When TaNb$_6$Pd [Pm$\bar{3}$, no. 200] is calculated with r2SCAN, the EFG V$_{zz}$ (Ta) is 0.00 ×10²¹ V/m², the EFG V$_{zz}$ (Nb) is 11.2 ×10²¹ V/m², the electric field gradient asymmetry η at the niobium nucleus is 0.22, the Nb NQCC (absolute value) is 86.5 MHz, the max. NQR freq. (Nb) is 14.4 MHz and the EFG V$_{zz}$ (Pd) is 0.00 ×10²¹ V/m².
We ran r2SCAN on BaZnGa$_3$ [I4mm, no. 107] and found that its EFG V$_{zz}$ (Ba) is 4.12 ×10²¹ V/m², its electric field gradient asymmetry η at the barium nucleus is 0.00, its Ba NQCC (absolute value) is 23.5 MHz, its max. NQR freq. (Ba) is 11.8 MHz, its EFG V$_{zz}$ (Zn) is -0.56 ×10²¹ V/m² and its electric field gradient asymmetry η at the zinc nucleus is 0.00.
When C14 Laves phase TiFe$_2$ [P6$_3$/mmc, no. 194] is calculated with r2SCAN, the EFG V$_{zz}$ (Ti) is 0.00 ×10²¹ V/m².
When BaCa$_3$F$_8$ [Pm$\bar{3}$m, no. 221] is calculated with r2SCAN, the EFG V$_{zz}$ (Ba) is 0.00 ×10²¹ V/m², the EFG V$_{zz}$ (Ca) is -1.70 ×10²¹ V/m², the electric field gradient asymmetry η at the calcium nucleus is 0.00, the Ca NQCC (absolute value) is 1.68 MHz, the max. NQR freq. (Ca) is 0.359 MHz and the EFG V$_{zz}$ (F) is -2.30 ×10²¹ V/m².
We ran r²SCAN+rVV10 on KAg$_2$CuTe$_2$ [C2/m, no. 12] and found that its EFG V$_{zz}$ (K) is -0.48 ×10²¹ V/m², its electric field gradient asymmetry η at the potassium nucleus is 0.66, its K NQCC (absolute value) is 0.704 MHz, its max. NQR freq. (K) is 0.377 MHz, its EFG V$_{zz}$ (Cu) is 2.88 ×10²¹ V/m² and its electric field gradient asymmetry η at the copper nucleus is 0.72.
When NaAgP$_2$O$_6$ [C2/c, no. 15] is calculated with r2SCAN, the EFG V$_{zz}$ (Na) is -1.54 ×10²¹ V/m², the electric field gradient asymmetry η at the sodium nucleus is 0.16, the Na NQCC (absolute value) is 3.87 MHz, the max. NQR freq. (Na) is 1.94 MHz, the EFG V$_{zz}$ (Ag) is 6.52 ×10²¹ V/m² and the electric field gradient asymmetry η at the silver nucleus is 0.37.
We ran r2SCAN on Pt$_9$Zn$_2$Sn [P4/mmm, no. 123] and found that its EFG V$_{zz}$ (Zn) is -0.07 ×10²¹ V/m², its electric field gradient asymmetry η at the zinc nucleus is 0.00, its Zn NQCC (absolute value) is 0.215 MHz, its max. NQR freq. (Zn) is 0.064 MHz, its EFG V$_{zz}$ (Sn) is 2.62 ×10²¹ V/m² and its electric field gradient asymmetry η at the tin nucleus is 0.00.
When AgRh$_2$S$_4$ [Fd$\bar{3}$m, no. 227] is calculated with r2SCAN, the EFG V$_{zz}$ (Ag) is 0.00 ×10²¹ V/m², the EFG V$_{zz}$ (Rh) is -3.77 ×10²¹ V/m², the electric field gradient asymmetry η at the rhodium nucleus is 0.00, the EFG V$_{zz}$ (S) is -0.44 ×10²¹ V/m², the electric field gradient asymmetry η at the sulfur nucleus is 0.00 and the S NQCC (absolute value) is 0.744 MHz.
When SrMgFe(PO$_4$)$_2$ [P$\bar{1}$, no. 2] is calculated with r²SCAN+U, the EFG V$_{zz}$ (Sr) is -7.97 ×10²¹ V/m², the electric field gradient asymmetry η at the strontium nucleus is 0.76, the Sr NQCC (absolute value) is 58.8 MHz, the max. NQR freq. (Sr) is 9.32 MHz, the EFG V$_{zz}$ (Mg) is -2.03 ×10²¹ V/m² and the electric field gradient asymmetry η at the magnesium nucleus is 0.05.
We ran r²SCAN+rVV10 on Hg$_4$ZnTe$_5$ [R3m, no. 160] and found that its EFG V$_{zz}$ (Zn) is -0.74 ×10²¹ V/m², its electric field gradient asymmetry η at the zinc nucleus is 0.00, its Zn NQCC (absolute value) is 2.18 MHz and its max. NQR freq. (Zn) is 0.653 MHz.
We ran r2SCAN on LaMo$_2$Ge$_2$C [P4/mmm, no. 123] and found that its EFG V$_{zz}$ (La) is -12.1 ×10²¹ V/m², its electric field gradient asymmetry η at the lanthanum nucleus is 0.00, its La NQCC (absolute value) is 60.4 MHz, its max. NQR freq. (La) is 12.9 MHz, its EFG V$_{zz}$ (Mo) is 15.7 ×10²¹ V/m² and its electric field gradient asymmetry η at the molybdenum nucleus is 0.67.
We ran r2SCAN on Ba5IrAg [C2/c] and found that its EFG V$_{zz}$ (Ag) is 2.39 ×10²¹ V/m² and its electric field gradient asymmetry η at the silver nucleus is 0.86.
When Ca$_2$Fe$_3$B$_5$ [C2, no. 5] is calculated with r2SCAN, the EFG V$_{zz}$ (Ca) is -2.88 ×10²¹ V/m², the electric field gradient asymmetry η at the calcium nucleus is 0.45, the Ca NQCC (absolute value) is 2.84 MHz and the max. NQR freq. (Ca) is 0.596 MHz.
When AgTeF$_5$ [C2/c, no. 15] is calculated with r2SCAN, the EFG V$_{zz}$ (Ag) is 6.30 ×10²¹ V/m², the electric field gradient asymmetry η at the silver nucleus is 0.91, the EFG V$_{zz}$ (Te) is 17.4 ×10²¹ V/m² and the electric field gradient asymmetry η at the tellurium nucleus is 0.05.
We ran r²SCAN+rVV10 on Sr2ZnBi2 [Cmc21] and found that its EFG V$_{zz}$ (Zn) is -1.59 ×10²¹ V/m², its electric field gradient asymmetry η at the zinc nucleus is 0.96, its Zn NQCC (absolute value) is 4.70 MHz and its max. NQR freq. (Zn) is 1.25 MHz.
When Ca$_2$Ni$_3$GaAs$_4$ [P$\bar{4}$m2, no. 115] is calculated with r2SCAN, the EFG V$_{zz}$ (Ca) is 0.73 ×10²¹ V/m², the electric field gradient asymmetry η at the calcium nucleus is 0.63, the Ca NQCC (absolute value) is 0.722 MHz, the max. NQR freq. (Ca) is 0.148 MHz, the EFG V$_{zz}$ (Ga) is -2.57 ×10²¹ V/m² and the electric field gradient asymmetry η at the gallium nucleus is 0.00.